Computed values

L10 PdMn [P4/mmm] (-0.5% biaxial strain parallel to (001)) was studied in r²SCAN, where its ε⊥ (normal to the (001) plane) equals 0.668 %.

Within r²SCAN, Co2RuSi2 [I4/mmm] (-1% biaxial strain in the (001) plane) is found to have an ε⊥ (normal to the (001) plane) of 1.216 %.

Cs2GeF2Cl4 [I4/mmm] (+2% biaxial strain in the (001) plane) was studied in r²SCAN, where its ε⊥ (normal to the (001) plane) equals -1.535 %.

Within r²SCAN, PdPt3 [I4/mmm] (+1.5% biaxial strain parallel to (001)) is found to have an ε⊥ (normal to the (001) plane) of -2.297 %.

Within r²SCAN, AlB2P2As [I-4m2] (+1% biaxial strain parallel to (001)) is found to have an ε⊥ (normal to the (001) plane) of -0.555 %.

Within r²SCAN, rutile-type ZrO2 (+2% biaxial strain parallel to (001)) is found to have an ε⊥ (normal to the (001) plane) of -1.193 %.

MnCu2SiSe4 [I-42m] (+1.6% biaxial strain parallel to (001)) was studied in HSE06, where its ε⊥ (normal to the (001) plane) equals -2.055 %.

Within r²SCAN, ZnGeP2 [P-4m2] (+3% biaxial strain in the (001) plane) is found to have an ε⊥ (normal to the (001) plane) of -2.578 %.